BEEF-vdW gives In on the Co site (In_Co) in CaF2-type CoSi2 (1 in 16) a DOS near EF (about ±0.4 eV) of 0.336 states/eV per atom.
optB86b-vdW predicts that neutral F at an interstitial site (F_i) in SnPt3Se8 (space group C2/m, monoclinic) (24-atom cell, from the pure elements) (remark: doubtful: it includes the strain energy of another functional's geometry) has a formation enthalpy of -1.33 eV.